clean Ru(0001) vs. SiOCH modelled as methylated a-SiO₂ with 2.8 Si-CH₃/nm² and 1.4 OH/nm², initial uptake of (1,3-cyclohexadiene)(p-cymene)ruthenium after the inhibitor acetic acid (100 Pa; a layer with a one-molecule gap in each cell wherever it stays, which leaves SiOCH with none), at 10 Pa precursor; transition-state theory on rev-vdW-DF2//r²SCAN+rVV10 (no better than guessing on published processes) (remark: this method missed its lab check on sticking probabilities; first steps on ideal surfaces, not a film's selectivity; one patch of a glass that a learned potential made; the limits are for a further step that takes 1 s or no time; the slab may have a lower form; this approach missed its lab check on selectivity; uptake on Ru(0001) is rough; uptake on SiOCH may be too low); lower bound on log10 of the ratio of uptake rates, Ru(0001) to SiOCH, at 150 °C -10.8; lower bound on log10 of the ratio of uptake rates, Ru(0001) to SiOCH, at 250 °C -8.7; lower bound on log10 of the ratio of uptake rates, Ru(0001) to SiOCH, at 350 °C -7.2; upper estimate of log10 of the uptake rate on Ru(0001) relative to SiOCH at 150 °C -4.5; upper estimate of log10 of the uptake rate on Ru(0001) relative to SiOCH at 250 °C -1.1; upper estimate of log10 of the uptake rate on Ru(0001) relative to SiOCH at 350 °C 1.3